GeSSe (P3m1, No. 156) was studied in PBE+D3(BJ) (remark: doubtful), where its lowest ω_opt(Γ) (< 0 if imaginary) equals 130.5 cm-1.
Within PET-OMat-S (machine-learned potential), NaLaFeTaO6 (F-43m, No. 216) is found to have a lowest ω_opt(Γ) (< 0 if imaginary) of -184.8 cm-1.
Within EAM (force field), ZrTa (Cmmm, No. 65) is found to have a lowest ω_opt(Γ) (< 0 if imaginary) of 75.22 cm-1.
LiAg2Cd (Fm-3m, No. 225) was studied in PBE, where its lowest ω_opt(Γ) (< 0 if imaginary) equals 84.14 cm-1.